AM05 predicts that the V-Ag-Au compound V2Ag3Au5 (Amm2) (remark: doubtful: it includes the strain energy of another functional's geometry) has a mixing enthalpy with respect to I4/mmm VAu4 and I4/mmm VAg4 of 19.77 meV/atom.